Simulation summary

1. Cu [Fm-3m], Co-B pair (Co on Cu's site and interstitial B), 108-site supercell: r2SCAN Co–B distance in the lowest-energy configuration found 1.83 angstrom